DFT results

BaCo<sub>2</sub>(AsO<sub>4</sub>)<sub>2</sub> (R-3) | HSE06 (remark: without scattering by spins) | lattice thermal conductivity κ<sub>a</sub> at 300 K (Boltzmann transport, HSE06 hybrid functional): 2.27 W/(m·K) | phononic thermal conductivity κ<sub>ph</sub> parallel to the crystallographic b axis at 300 K from the BTE at the HSE06 level: 2.27 W/(m·K) | phonon thermal conductivity along c at 300 K from Boltzmann transport calculations with the HSE06 hybrid functional: 1.04 W/(m·K) | average isotopically pure lattice thermal conductivity at 300 K (BTE, HSE06): 1.86 W/(m·K) | κ<sub>L</sub> along the highest-κ<sub>L</sub> direction (BTE, HSE06, 300 K): 2.27 W/(m·K)